{"formula": "Li₂PbGeS₃Se", "sg": "Cc, monoclinic", "xc": "optB86b-vdW", "remark": "doubtful: it includes the strain energy of another functional's geometry", "ΔE relative to the Cm ordered structure (50% unlike pairs) [meV per atom]": 1.965}
{"formula": "ordered Ga₀.₃₇₅Al₀.₆₂₅As", "sg": "P1, triclinic", "xc": "DFT (LDA)", "remark": "doubtful: it includes the strain energy of another functional's geometry", "ΔE relative to the Cm ordered structure (50% unlike pairs) [meV per atom]": 0.225}
{"formula": "MgAg₂SnTe₃Se", "sg": "Ama2, orthorhombic", "xc": "optB88-vdW", "remark": "doubtful: it includes the strain energy of another functional's geometry", "ΔE relative to the Cm ordered structure (50% unlike pairs) [meV per atom]": 3.711}
{"formula": "Cu2ZnSiS3Te", "sg": "P1", "xc": "DFT-HSE06", "remark": "doubtful: it includes the strain energy of another functional's geometry", "ΔE relative to the Cm ordered structure (50% unlike pairs) [meV per atom]": 7.984}